Computed values

We ran r²SCAN on V4GaGeN2 in P-6m2 and found that its V-3d N(E$_F$) per eV per V atom is 0.86, its Ga-4s N(E$_F$) per eV per Ga atom is 0.025, its Ga-4p N(E$_F$) per eV per Ga atom is 0.14, its Ge-4s N(E$_F$) per eV per Ge atom is 0.022, its Ge-4p N(E$_F$) per eV per Ge atom is 0.16 and its N-2p N(E$_F$) per eV per N atom is 0.074.

We ran r²SCAN+rVV10 on tetragonal Au2 I4 Zn1 in I$\bar{4}$2m and found that its Zn–I nearest-neighbor distance is 2.62 Å and its Au–I nearest-neighbor distance is 2.77 Å.